First-principles data

B2 N1 P1 [#187], Pmm2-type order, 0% pairs of dissimilar atoms / HSE / computed band gap 0.70 eV
orthorhombic ZnSiN2 [#33], [100]–[010] shear strain: +1.8% / DD-RSH-CAM / photon energy at which the absorption coefficient reaches 10 μm⁻¹ 6.750 eV / spectral reflectance at 589 nm 11.88 % / n at 589 nm 2.052 / extinction coefficient k at 589 nm 0.000 / n at 193 nm 2.507 / extinction coefficient k at 193 nm 0.121; vs experimental value: ZnSiN2 (Pna21): refractive index = 2.179 (film, at 676.4 nm, in the basal plane, TE min guided mode, assumed to be n_x)
Br6 Fe1 Na1 Rb2 [#225] / HSE (remark: not the ground state) / computed band gap 2.19 eV
TiTa2SiC4 [R3m] / SevenNet-l3i5 (machine-learned potential) / lowest optical-branch frequency at the BZ center (negative for an imaginary mode) 76.35 cm⁻¹
Br1 I2 Na3 [#44] / GGA-PBEsol / me* 0.36 m_e
ordered Ba0.375Sr0.625TiO3 [#123], biaxial ε∥ = +1.5%, (110) plane / PET-OMat-S+D3(BJ) (machine-learned potential) / ΔE vs. the undeformed cell 5.292 meV per atom / average in-plane stress (tensile positive) 4.667 GPa
CsLaS2 [R-3m], +1.6% biaxial strain in the (11-20) plane, other dimensions held / r²SCAN (remark: doubtful) / harmonic average of the effective mass of holes over crystal directions 0.909 m_e
ordered Ti0.5Zr0.5O2 [#12], [001] axis strained uniaxially by +1.5% / GGA-PBEsol / harmonic average of the effective mass of holes over crystal directions 2.336 m_e / median photon energy of the optical transitions 6.633 eV / ΔE vs. the undeformed cell 1.456 meV per atom / applied uniaxial stress (σ > 0 for tension) 2.510 GPa